Computed values

Formula  Space group  System  Functional  Remark  Result
Ca3SiO  Imma, No. 74  Br-on-Si substitution (BrSi), sublattice concentration 1/6  DFT (r2SCAN)  -  substitution energy 1.06 eV
La2O3 (lanthanum oxide)  R-3c, No. 167  (0001)-oriented surface, 10.3 Å slab  r²SCAN+D4  -  ionization energy 2.84 eV
SrYPt2P2  P-3m1, No. 164  -  BEEF-vdW  -  density of states within about 0.4 eV of the Fermi level 0.327 states/eV per atom
PdAu3Al  C2/m  -  DFT (PBEsol)  -  formation energy -0.33 eV per atom
Zr3RuO (1 1 0)  Cmcm, No. 63  12.6 Å slab  hybrid DFT (HSE06)  doubtful: it includes the strain energy of another functional's geometry  surface energy 2.01 J/m²
NiSi (nickel monosilicide)  -  (001)-oriented slab, thickness ≈ 8 Å, Pt substituted for the outermost Ni  hybrid DFT (HSE06)  -  work function 4.81 eV
Mg2Eu  -  (10-10) film, about 11 Å thick, with Sr for the outermost Eu  hybrid DFT (HSE06)  -  magnetic moment 1.31 μB per atom
ScPtAg  P4/nmm, No. 129  -  PET-MAD-S 1.6 (machine-learned potential)  -  lowest optical phonon at the zone centre (negative if imaginary) 46.01 cm⁻¹